Relaxed structures from a DFT study of Fe at the Σ11 (113)[1-10] symmetric tilt grain boundary in fcc Cu

They can include metastable forms and reference structures, such as a clean host or a free molecule. Learned potentials proposed many of the starting structures, and made any amorphous part.

A periodic cell (Cu175Fe, net moment 3.1 μB), relaxed in r2SCAN with the first 24 atoms held:
176
Lattice="5.0567 -8.3857 0 5.0567 8.3857 0 0 0 24.0057" pbc="T T T"
Cu 5.689 -6.271 0
Cu 1.896 -2.078 0
Cu 4.424 -2.078 0
Cu 6.953 -2.078 0
Cu 3.16 2.115 0
Cu 5.689 2.115 0
Cu 8.217 2.115 0
Cu 4.424 6.308 0
Cu 3.16 -3.997 1.195
Cu 5.689 -3.997 1.195
Cu 1.896 0.196 1.195
Cu 4.425 0.196 1.195
Cu 6.953 0.196 1.195
Cu 9.481 0.196 1.195
Cu 3.16 4.389 1.195
Cu 5.689 4.389 1.195
Cu 3.16 -3.997 22.811
Cu 5.689 -3.997 22.811
Cu 1.896 0.196 22.811
Cu 4.425 0.196 22.811
Cu 6.953 0.196 22.811
Cu 9.481 0.196 22.811
Cu 3.16 4.389 22.811
Cu 5.689 4.389 22.811
Cu 4.428 -5.914 2.202
Cu 3.163 -1.721 2.201
Cu 5.692 -1.722 2.203
Cu 8.22 -1.722 2.203
Cu 1.899 2.471 2.203
Cu 4.427 2.472 2.202
Cu 6.956 2.473 2.202
Cu 5.691 6.664 2.201
Cu 4.429 -3.623 3.327
Cu 6.958 -3.624 3.328
Cu 0.637 0.569 3.326
Cu 3.165 0.569 3.326
Cu 5.696 0.57 3.323
Cu 8.22 0.57 3.323
Cu 4.429 4.763 3.326
Cu 6.958 4.763 3.326
Cu 5.696 -5.534 4.373
Cu 1.905 -1.342 4.371
Cu 4.434 -1.342 4.372
Cu 6.961 -1.342 4.372
Cu 3.169 2.852 4.373
Cu 5.697 2.852 4.371
Cu 8.225 2.852 4.371
Cu 4.432 7.044 4.372
Cu 3.171 -3.241 5.47
Cu 5.7 -3.242 5.473
Cu 4.439 0.949 5.465
Cu 6.964 0.949 5.469
Cu 9.488 0.95 5.466
Cu 1.907 0.953 5.468
Cu 3.171 5.144 5.474
Cu 5.699 5.144 5.471
Cu 4.436 -5.148 6.526
Cu 6.966 -5.15 6.53
Cu 0.647 -0.956 6.526
Cu 3.174 -0.956 6.526
Cu 5.703 -0.957 6.53
Cu 8.232 -0.957 6.53
Cu 4.441 3.237 6.527
Cu 6.967 3.235 6.526
Cu 5.698 -7.051 7.618
Cu 1.913 -2.86 7.626
Cu 4.438 -2.854 7.627
Cu 6.97 -2.858 7.631
Cu 3.182 1.333 7.618
Cu 5.707 1.335 7.626
Cu 8.23 1.336 7.626
Cu 4.445 5.532 7.627
Cu 3.177 -4.769 8.675
Cu 5.703 -4.768 8.674
Cu 1.916 -0.578 8.674
Cu 4.445 -0.577 8.676
Cu 6.972 -0.577 8.676
Cu 9.5 -0.577 8.677
Cu 3.185 3.618 8.674
Cu 5.711 3.616 8.675
Cu 4.437 -6.676 9.8
Cu 3.183 -2.482 9.801
Cu 5.71 -2.482 9.801
Cu 8.241 -2.482 9.802
Fe 1.92 1.715 9.801
Cu 4.458 1.708 9.801
Cu 6.976 1.71 9.8
Cu 5.712 5.904 9.801
Cu 4.445 -4.402 10.811
Cu 6.975 -4.393 10.818
Cu 0.648 -0.209 10.816
Cu 3.189 -0.21 10.816
Cu 5.715 -0.211 10.812
Cu 8.236 -0.21 10.812
Cu 4.449 3.983 10.81
Cu 6.976 3.984 10.81
Cu 5.717 -6.319 12.014
Cu 1.927 -2.128 12.004
Cu 4.458 -2.133 12.008
Cu 6.983 -2.121 12.01
Cu 3.196 2.064 12.015
Cu 5.723 2.064 12.008
Cu 8.246 2.064 12.008
Cu 4.452 6.252 12.008
Cu 4.454 -4.403 13.203
Cu 6.985 -4.399 13.202
Cu 0.663 -0.209 13.204
Cu 3.191 -0.209 13.204
Cu 5.719 -0.208 13.202
Cu 8.249 -0.208 13.203
Cu 4.458 3.982 13.203
Cu 6.984 3.985 13.199
Cu 4.451 -6.677 14.216
Cu 3.188 -2.484 14.209
Cu 5.718 -2.485 14.21
Cu 8.245 -2.485 14.21
Cu 1.925 1.71 14.211
Cu 4.456 1.709 14.216
Cu 6.982 1.709 14.211
Cu 5.718 5.902 14.209
Cu 3.185 -4.773 15.334
Cu 5.714 -4.773 15.333
Cu 1.922 -0.581 15.336
Cu 4.45 -0.581 15.334
Cu 6.978 -0.581 15.334
Cu 9.507 -0.581 15.334
Cu 3.186 3.613 15.334
Cu 5.716 3.614 15.334
Cu 5.71 -7.055 16.379
Cu 1.918 -2.861 16.38
Cu 4.446 -2.862 16.379
Cu 6.974 -2.862 16.381
Cu 3.182 1.331 16.379
Cu 5.712 1.331 16.382
Cu 8.237 1.331 16.382
Cu 4.446 5.524 16.379
Cu 4.443 -5.154 17.478
Cu 6.971 -5.154 17.478
Cu 0.649 -0.961 17.48
Cu 3.179 -0.961 17.48
Cu 5.706 -0.96 17.479
Cu 8.235 -0.96 17.479
Cu 4.443 3.232 17.478
Cu 6.971 3.233 17.48
Cu 3.175 -3.245 18.535
Cu 5.702 -3.245 18.535
Cu 1.91 0.948 18.535
Cu 4.438 0.948 18.535
Cu 6.967 0.947 18.538
Cu 9.495 0.948 18.535
Cu 3.175 5.141 18.535
Cu 5.702 5.141 18.535
Cu 5.699 -5.537 19.634
Cu 1.906 -1.344 19.635
Cu 4.435 -1.344 19.635
Cu 6.963 -1.344 19.634
Cu 3.171 2.849 19.635
Cu 5.699 2.849 19.634
Cu 8.228 2.849 19.634
Cu 4.434 7.041 19.635
Cu 4.431 -3.625 20.68
Cu 6.959 -3.625 20.68
Cu 0.638 0.568 20.68
Cu 3.167 0.568 20.68
Cu 5.694 0.568 20.681
Cu 8.224 0.568 20.681
Cu 4.431 4.76 20.68
Cu 6.959 4.761 20.68
Cu 4.427 -5.914 21.804
Cu 3.163 -1.722 21.804
Cu 5.691 -1.722 21.804
Cu 8.22 -1.722 21.804
Cu 1.899 2.471 21.803
Cu 4.427 2.471 21.804
Cu 6.956 2.471 21.803
Cu 5.691 6.664 21.804

A periodic cell (Cu175Fe, net moment 3 μB), relaxed in r2SCAN with the first 24 atoms held:
176
Lattice="5.0567 -8.3857 0 5.0567 8.3857 0 0 0 24.0057" pbc="T T T"
Cu 5.689 -6.271 0
Cu 1.896 -2.078 0
Cu 4.424 -2.078 0
Cu 6.953 -2.078 0
Cu 3.16 2.115 0
Cu 5.689 2.115 0
Cu 8.217 2.115 0
Cu 4.424 6.308 0
Cu 3.16 -3.997 1.195
Cu 5.689 -3.997 1.195
Cu 1.896 0.196 1.195
Cu 4.425 0.196 1.195
Cu 6.953 0.196 1.195
Cu 9.481 0.196 1.195
Cu 3.16 4.389 1.195
Cu 5.689 4.389 1.195
Cu 3.16 -3.997 22.811
Cu 5.689 -3.997 22.811
Cu 1.896 0.196 22.811
Cu 4.425 0.196 22.811
Cu 6.953 0.196 22.811
Cu 9.481 0.196 22.811
Cu 3.16 4.389 22.811
Cu 5.689 4.389 22.811
Cu 4.426 -5.914 2.2
Cu 3.163 -1.721 2.202
Cu 5.691 -1.72 2.203
Cu 8.22 -1.722 2.203
Cu 1.899 2.471 2.203
Cu 4.427 2.472 2.203
Cu 6.957 2.472 2.2
Cu 5.691 6.666 2.203
Cu 4.429 -3.623 3.325
Cu 6.957 -3.622 3.326
Cu 0.637 0.57 3.326
Cu 3.165 0.57 3.326
Cu 5.694 0.57 3.326
Cu 8.222 0.569 3.326
Cu 4.43 4.764 3.327
Cu 6.957 4.763 3.326
Cu 5.693 -5.534 4.368
Cu 1.904 -1.341 4.372
Cu 4.432 -1.34 4.371
Cu 6.961 -1.34 4.374
Cu 3.168 2.855 4.372
Cu 5.699 2.851 4.368
Cu 8.225 2.85 4.37
Cu 4.432 7.045 4.375
Cu 3.171 -3.244 5.468
Cu 5.697 -3.24 5.469
Cu 1.909 0.954 5.47
Cu 4.434 0.953 5.47
Cu 6.963 0.952 5.472
Cu 9.493 0.952 5.472
Cu 3.17 5.144 5.472
Cu 5.7 5.145 5.47
Cu 4.435 -5.15 6.527
Cu 6.96 -5.149 6.525
Cu 0.65 -0.951 6.527
Cu 3.174 -0.962 6.528
Cu 5.699 -0.952 6.527
Cu 8.231 -0.952 6.53
Cu 4.44 3.235 6.528
Cu 6.968 3.235 6.528
Cu 5.705 -7.051 7.631
Cu 1.915 -2.86 7.628
Cu 4.44 -2.858 7.627
Cu 6.965 -2.851 7.623
Cu 3.177 1.327 7.628
Cu 5.706 1.334 7.63
Cu 8.233 1.335 7.63
Cu 4.445 5.534 7.625
Cu 3.181 -4.773 8.676
Cu 5.703 -4.771 8.676
Cu 1.915 -0.583 8.677
Cu 4.445 -0.582 8.677
Cu 6.972 -0.577 8.678
Cu 9.502 -0.577 8.678
Fe 3.181 3.614 8.684
Cu 5.716 3.613 8.678
Cu 4.447 -6.677 9.803
Cu 3.185 -2.486 9.8
Cu 5.712 -2.485 9.8
Cu 8.241 -2.481 9.804
Cu 1.915 1.701 9.806
Cu 4.453 1.701 9.807
Cu 6.978 1.707 9.803
Cu 5.714 5.9 9.8
Cu 4.448 -4.403 10.812
Cu 6.97 -4.403 10.817
Cu 0.65 -0.217 10.813
Cu 3.183 -0.214 10.81
Cu 5.716 -0.216 10.813
Cu 8.241 -0.205 10.814
Cu 4.464 3.982 10.82
Cu 6.985 3.982 10.812
Cu 5.719 -6.325 12.008
Cu 1.926 -2.13 12.004
Cu 4.455 -2.131 12.005
Cu 6.985 -2.132 12.008
Cu 3.192 2.064 12.007
Cu 5.722 2.06 12.009
Cu 8.248 2.066 12.01
Cu 4.452 6.253 12.008
Cu 4.457 -4.402 13.2
Cu 6.983 -4.404 13.207
Cu 0.663 -0.21 13.2
Cu 3.19 -0.21 13.2
Cu 5.718 -0.211 13.2
Cu 8.247 -0.212 13.202
Cu 4.453 3.981 13.208
Cu 6.98 3.984 13.2
Cu 4.452 -6.679 14.209
Cu 3.188 -2.485 14.208
Cu 5.717 -2.485 14.208
Cu 8.244 -2.485 14.213
Cu 1.924 1.707 14.21
Cu 4.452 1.706 14.211
Cu 6.981 1.707 14.21
Cu 5.715 5.901 14.208
Cu 3.185 -4.774 15.331
Cu 5.712 -4.776 15.335
Cu 1.92 -0.582 15.332
Cu 4.449 -0.582 15.332
Cu 6.976 -0.581 15.334
Cu 9.506 -0.581 15.334
Cu 3.185 3.61 15.336
Cu 5.714 3.611 15.336
Cu 5.709 -7.056 16.38
Cu 1.916 -2.862 16.377
Cu 4.446 -2.863 16.377
Cu 6.972 -2.863 16.38
Cu 3.181 1.33 16.379
Cu 5.709 1.33 16.38
Cu 8.237 1.331 16.379
Cu 4.446 5.523 16.38
Cu 4.44 -5.154 17.479
Cu 6.97 -5.155 17.479
Cu 0.649 -0.962 17.479
Cu 3.178 -0.962 17.477
Cu 5.705 -0.962 17.479
Cu 8.234 -0.961 17.478
Cu 4.441 3.231 17.479
Cu 6.971 3.232 17.479
Cu 3.173 -3.245 18.532
Cu 5.701 -3.246 18.535
Cu 1.909 0.947 18.535
Cu 4.437 0.947 18.535
Cu 6.966 0.947 18.535
Cu 9.494 0.947 18.535
Cu 3.173 5.14 18.535
Cu 5.702 5.14 18.536
Cu 5.698 -5.538 19.633
Cu 1.906 -1.344 19.634
Cu 4.434 -1.344 19.634
Cu 6.962 -1.345 19.634
Cu 3.17 2.848 19.635
Cu 5.699 2.848 19.634
Cu 8.227 2.848 19.636
Cu 4.434 7.041 19.634
Cu 4.429 -3.625 20.68
Cu 6.958 -3.626 20.68
Cu 0.638 0.567 20.68
Cu 3.166 0.568 20.68
Cu 5.694 0.567 20.68
Cu 8.223 0.567 20.68
Cu 4.43 4.76 20.68
Cu 6.959 4.76 20.68
Cu 4.428 -5.915 21.803
Cu 3.163 -1.721 21.804
Cu 5.691 -1.722 21.803
Cu 8.219 -1.722 21.803
Cu 1.898 2.471 21.803
Cu 4.427 2.471 21.804
Cu 6.955 2.471 21.803
Cu 5.691 6.664 21.803

A periodic cell (Cu175Fe, net moment 3.2 μB), relaxed in r2SCAN with the first 24 atoms held:
176
Lattice="5.0567 -8.3857 0 5.0567 8.3857 0 0 0 24.0057" pbc="T T T"
Cu 5.689 -6.271 0
Cu 1.896 -2.078 0
Cu 4.424 -2.078 0
Cu 6.953 -2.078 0
Cu 3.16 2.115 0
Cu 5.689 2.115 0
Cu 8.217 2.115 0
Cu 4.424 6.308 0
Cu 3.16 -3.997 1.195
Cu 5.689 -3.997 1.195
Cu 1.896 0.196 1.195
Cu 4.425 0.196 1.195
Cu 6.953 0.196 1.195
Cu 9.481 0.196 1.195
Cu 3.16 4.389 1.195
Cu 5.689 4.389 1.195
Cu 3.16 -3.997 22.811
Cu 5.689 -3.997 22.811
Cu 1.896 0.196 22.811
Cu 4.425 0.196 22.811
Cu 6.953 0.196 22.811
Cu 9.481 0.196 22.811
Cu 3.16 4.389 22.811
Cu 5.689 4.389 22.811
Cu 4.427 -5.914 2.203
Cu 3.163 -1.721 2.202
Cu 5.691 -1.722 2.203
Cu 8.219 -1.722 2.202
Cu 1.899 2.471 2.203
Cu 4.427 2.471 2.203
Cu 6.956 2.471 2.203
Cu 5.691 6.664 2.202
Cu 4.43 -3.624 3.326
Cu 6.957 -3.624 3.327
Cu 0.637 0.569 3.326
Cu 3.165 0.569 3.327
Cu 5.694 0.568 3.324
Cu 8.222 0.568 3.327
Cu 4.429 4.761 3.326
Cu 6.958 4.761 3.326
Cu 5.697 -5.536 4.373
Cu 1.904 -1.343 4.371
Cu 4.433 -1.343 4.373
Cu 6.961 -1.343 4.373
Cu 3.168 2.85 4.373
Cu 8.226 2.85 4.373
Cu 5.697 2.85 4.371
Cu 4.433 7.043 4.372
Cu 3.172 -3.243 5.471
Cu 5.699 -3.245 5.472
Cu 1.906 0.949 5.472
Cu 4.437 0.949 5.468
Cu 6.963 0.949 5.469
Cu 9.493 0.949 5.472
Cu 3.17 5.142 5.471
Cu 5.7 5.142 5.47
Cu 4.439 -5.151 6.53
Cu 6.967 -5.151 6.53
Cu 0.646 -0.959 6.527
Cu 3.175 -0.959 6.528
Cu 5.703 -0.96 6.529
Cu 8.231 -0.958 6.529
Cu 4.439 3.234 6.527
Cu 6.967 3.234 6.527
Cu 5.706 -7.05 7.629
Cu 1.914 -2.86 7.625
Cu 4.442 -2.859 7.629
Cu 6.969 -2.859 7.63
Cu 3.18 1.332 7.623
Cu 5.706 1.33 7.625
Cu 8.232 1.333 7.625
Cu 4.441 5.526 7.626
Cu 3.178 -4.77 8.673
Cu 5.708 -4.771 8.678
Cu 1.915 -0.578 8.671
Cu 4.444 -0.578 8.675
Cu 6.974 -0.578 8.676
Cu 9.503 -0.578 8.672
Cu 3.182 3.615 8.673
Cu 5.709 3.61 8.671
Cu 4.443 -6.676 9.797
Cu 3.18 -2.477 9.797
Cu 5.711 -2.478 9.799
Cu 8.242 -2.477 9.797
Cu 1.923 1.71 9.797
Cu 4.45 1.71 9.796
Cu 6.973 1.71 9.796
Cu 5.712 5.891 9.791
Cu 4.445 -4.395 10.807
Cu 6.976 -4.395 10.807
Cu 0.657 -0.236 10.803
Cu 3.181 -0.203 10.809
Cu 5.712 -0.206 10.809
Cu 8.243 -0.203 10.81
Cu 4.448 3.985 10.806
Cu 6.974 3.985 10.807
Fe 5.717 -6.377 12.003
Cu 1.928 -2.137 12.004
Cu 4.453 -2.12 12.004
Cu 6.985 -2.121 12.003
Cu 3.205 2.077 12.003
Cu 5.719 2.065 12.004
Cu 8.234 2.077 12.004
Cu 4.453 6.249 12.003
Cu 4.455 -4.394 13.2
Cu 6.986 -4.395 13.199
Cu 0.663 -0.235 13.203
Cu 3.188 -0.203 13.197
Cu 5.719 -0.207 13.198
Cu 8.251 -0.203 13.197
Cu 4.458 3.986 13.2
Cu 6.984 3.985 13.2
Cu 4.449 -6.675 14.209
Cu 3.186 -2.477 14.21
Cu 5.718 -2.478 14.208
Cu 8.249 -2.477 14.209
Cu 1.929 1.71 14.209
Cu 4.456 1.711 14.21
Cu 6.978 1.71 14.211
Cu 5.718 5.892 14.216
Cu 3.184 -4.77 15.333
Cu 5.715 -4.77 15.329
Cu 1.92 -0.577 15.335
Cu 4.45 -0.578 15.331
Cu 6.979 -0.577 15.331
Cu 9.508 -0.577 15.334
Cu 3.188 3.616 15.334
Cu 5.715 3.61 15.336
Cu 5.71 -7.049 16.377
Cu 1.919 -2.86 16.38
Cu 4.447 -2.859 16.377
Cu 6.974 -2.859 16.377
Cu 3.184 1.333 16.382
Cu 5.71 1.331 16.381
Cu 8.237 1.333 16.382
Cu 4.446 5.527 16.38
Cu 4.443 -5.151 17.477
Cu 6.971 -5.151 17.477
Cu 0.65 -0.959 17.479
Cu 3.179 -0.958 17.478
Cu 5.707 -0.96 17.478
Cu 8.235 -0.958 17.478
Cu 4.443 3.234 17.48
Cu 6.971 3.234 17.48
Cu 3.175 -3.243 18.535
Cu 5.703 -3.245 18.534
Cu 1.909 0.949 18.534
Cu 4.44 0.95 18.537
Cu 6.966 0.949 18.538
Cu 9.496 0.949 18.534
Cu 3.174 5.143 18.534
Cu 5.703 5.142 18.535
Cu 5.699 -5.536 19.634
Cu 1.907 -1.343 19.635
Cu 4.435 -1.343 19.633
Cu 6.963 -1.343 19.634
Cu 3.17 2.85 19.634
Cu 8.228 2.85 19.634
Cu 5.699 2.851 19.635
Cu 4.435 7.042 19.635
Cu 4.431 -3.624 20.68
Cu 6.959 -3.624 20.679
Cu 0.638 0.568 20.68
Cu 3.166 0.568 20.679
Cu 5.695 0.568 20.682
Cu 8.224 0.568 20.679
Cu 4.431 4.761 20.68
Cu 6.96 4.761 20.68
Cu 4.427 -5.914 21.803
Cu 3.163 -1.721 21.804
Cu 5.691 -1.721 21.803
Cu 8.22 -1.721 21.803
Cu 1.899 2.471 21.803
Cu 4.427 2.471 21.803
Cu 6.956 2.471 21.803
Cu 5.691 6.664 21.804

A periodic cell (Cu175Fe, net moment 3 μB), relaxed in r2SCAN with the first 24 atoms held:
176
Lattice="5.0567 -8.3857 0 5.0567 8.3857 0 0 0 24.0057" pbc="T T T"
Cu 5.689 -6.271 0
Cu 1.896 -2.078 0
Cu 4.424 -2.078 0
Cu 6.953 -2.078 0
Cu 3.16 2.115 0
Cu 5.689 2.115 0
Cu 8.217 2.115 0
Cu 4.424 6.308 0
Cu 3.16 -3.997 1.195
Cu 5.689 -3.997 1.195
Cu 1.896 0.196 1.195
Cu 4.425 0.196 1.195
Cu 6.953 0.196 1.195
Cu 9.481 0.196 1.195
Cu 3.16 4.389 1.195
Cu 5.689 4.389 1.195
Cu 3.16 -3.997 22.811
Cu 5.689 -3.997 22.811
Cu 1.896 0.196 22.811
Cu 4.425 0.196 22.811
Cu 6.953 0.196 22.811
Cu 9.481 0.196 22.811
Cu 3.16 4.389 22.811
Cu 5.689 4.389 22.811
Cu 4.427 -5.914 2.202
Cu 3.163 -1.721 2.202
Cu 5.692 -1.721 2.203
Cu 8.219 -1.721 2.203
Cu 1.899 2.472 2.202
Cu 4.427 2.471 2.202
Cu 6.955 2.471 2.2
Cu 5.691 6.664 2.202
Cu 4.43 -3.623 3.326
Cu 6.958 -3.623 3.326
Cu 0.637 0.569 3.325
Cu 3.165 0.569 3.325
Cu 5.694 0.569 3.326
Cu 8.222 0.569 3.326
Cu 4.429 4.763 3.326
Cu 6.958 4.763 3.327
Cu 5.697 -5.535 4.37
Cu 1.904 -1.342 4.372
Cu 4.433 -1.341 4.372
Cu 6.961 -1.342 4.373
Cu 3.169 2.851 4.371
Cu 5.699 2.851 4.369
Cu 8.224 2.852 4.369
Cu 4.433 7.045 4.372
Cu 3.172 -3.242 5.471
Cu 5.699 -3.241 5.472
Cu 1.907 0.95 5.47
Cu 4.436 0.951 5.47
Cu 6.964 0.95 5.471
Cu 9.493 0.951 5.47
Cu 3.172 5.145 5.472
Cu 5.699 5.144 5.471
Cu 4.438 -5.151 6.524
Cu 6.968 -5.147 6.521
Cu 0.646 -0.957 6.529
Cu 3.175 -0.957 6.528
Cu 5.703 -0.955 6.53
Cu 8.232 -0.956 6.53
Cu 4.441 3.235 6.523
Cu 6.968 3.234 6.526
Cu 5.709 -7.049 7.625
Cu 1.914 -2.861 7.625
Cu 4.442 -2.857 7.628
Cu 6.97 -2.854 7.63
Cu 3.175 1.336 7.624
Cu 5.705 1.336 7.627
Cu 8.236 1.336 7.628
Cu 4.441 5.528 7.629
Cu 3.18 -4.77 8.671
Cu 5.711 -4.768 8.667
Cu 1.917 -0.583 8.673
Cu 4.442 -0.571 8.673
Cu 6.973 -0.57 8.675
Cu 9.505 -0.571 8.673
Cu 3.177 3.616 8.667
Cu 5.709 3.615 8.67
Cu 4.452 -6.673 9.799
Cu 3.183 -2.481 9.797
Cu 5.71 -2.469 9.799
Cu 8.242 -2.469 9.798
Cu 1.921 1.703 9.8
Cu 4.444 1.712 9.798
Cu 6.976 1.715 9.799
Cu 5.713 5.904 9.797
Cu 4.446 -4.4 10.803
Fe 6.976 -4.4 10.848
Cu 0.655 -0.214 10.81
Cu 3.185 -0.214 10.81
Cu 5.71 -0.199 10.81
Cu 8.243 -0.199 10.81
Cu 4.451 3.983 10.8
Cu 6.977 3.986 10.805
Cu 5.717 -6.339 12.013
Cu 1.927 -2.133 12.004
Cu 4.457 -2.129 12.004
Cu 6.982 -2.108 12.013
Cu 3.194 2.047 12.012
Cu 5.72 2.069 12.004
Cu 8.248 2.07 12.004
Cu 4.453 6.256 12.003
Cu 4.463 -4.404 13.195
Cu 6.984 -4.401 13.235
Cu 0.663 -0.22 13.202
Cu 3.192 -0.219 13.202
Cu 5.717 -0.2 13.2
Cu 8.252 -0.2 13.2
Cu 4.449 3.982 13.193
Cu 6.984 3.984 13.195
Cu 4.455 -6.676 14.211
Cu 3.189 -2.49 14.209
Cu 5.715 -2.479 14.21
Cu 8.248 -2.479 14.21
Cu 1.925 1.702 14.216
Cu 4.451 1.71 14.211
Cu 6.982 1.712 14.208
Cu 5.717 5.896 14.208
Cu 3.186 -4.774 15.33
Cu 5.71 -4.775 15.344
Cu 1.922 -0.584 15.335
Cu 4.449 -0.581 15.333
Cu 6.979 -0.579 15.33
Cu 9.508 -0.581 15.333
Cu 3.19 3.611 15.344
Cu 5.714 3.612 15.329
Cu 5.71 -7.057 16.382
Cu 1.917 -2.863 16.379
Cu 4.445 -2.861 16.377
Cu 6.974 -2.862 16.378
Cu 3.182 1.329 16.382
Cu 5.71 1.332 16.378
Cu 8.238 1.331 16.378
Cu 4.447 5.525 16.378
Cu 4.44 -5.154 17.481
Cu 6.971 -5.156 17.482
Cu 0.65 -0.962 17.48
Cu 3.178 -0.962 17.479
Cu 5.707 -0.961 17.477
Cu 8.235 -0.961 17.477
Cu 4.446 3.232 17.481
Cu 6.971 3.233 17.477
Cu 3.174 -3.245 18.535
Cu 5.702 -3.245 18.534
Cu 1.91 0.946 18.537
Cu 4.439 0.948 18.535
Cu 6.967 0.948 18.534
Cu 9.494 0.947 18.535
Cu 3.174 5.14 18.534
Cu 5.702 5.141 18.535
Cu 5.699 -5.538 19.635
Cu 1.907 -1.345 19.635
Cu 4.435 -1.344 19.634
Cu 6.963 -1.344 19.633
Cu 3.171 2.849 19.635
Cu 5.7 2.849 19.636
Cu 8.226 2.848 19.635
Cu 4.434 7.042 19.634
Cu 4.431 -3.625 20.68
Cu 6.959 -3.625 20.679
Cu 0.637 0.567 20.68
Cu 3.167 0.567 20.68
Cu 5.695 0.568 20.68
Cu 8.223 0.568 20.68
Cu 4.431 4.761 20.68
Cu 6.959 4.76 20.679
Cu 4.427 -5.915 21.804
Cu 3.163 -1.722 21.804
Cu 5.692 -1.722 21.803
Cu 8.22 -1.722 21.803
Cu 1.899 2.471 21.803
Cu 4.427 2.471 21.804
Cu 6.956 2.471 21.805
Cu 5.691 6.664 21.804
